Within PBEsol on HSE06 geometries, Ga on Si's site next to Zn on Si's site in diamond cubic Si (Fd-3m) (charge 0, spin 1/2, about Cs symmetry, nucleus: Si with 3 Si at 2.32 to 2.36 Å and 1 Zn at 2.39 Å, with the most spin, mean of 2 alike) (remark: probably depends on the cell's size; the isotropic part lacks core polarization) is found to have a ²⁹Si a_iso of -26.9 MHz and a silicon-29 dipolar hyperfine coupling constant (A∥ − A_iso)/2 of -11.5 MHz.